Within r2SCAN+rVV10, a vacuum-separated ZrO2 (011) slab containing 8 cation planes and constructed from the non-centrosymmetric orthorhombic structure (space group Pca2_1) (polar axis [001], adsorbed species: OH⁻ (positive face) and H⁺ (negative face), 2 each per 38 Å²) (remark: not checked against measurements; includes the effect of the field from its faces' net charge) is found to have an excess stress per surface in the direction of the 5.27 Å cell edge (positive values tensile) of -1.56 N/m, an excess stress per surface transverse to the 5.27 Å cell edge (positive values tensile) of 3.50 N/m and an absolute excess shear stress per surface along the 5.27 Å lattice vector of 0.18 N/m.